Calculations on a Pt(Ti) center in rutile titanium(IV) oxide (charge 0, atom: Ti with 6 O at 1.93 to 1.98 Å, 3.6 Å from the defect) with HSE06 ΔSCF on r²SCAN geometries (remark: such values missed their lab check, which had only other elements) yield a ΔEB(Ti 2p) relative to the perfect crystal of -0.09 eV.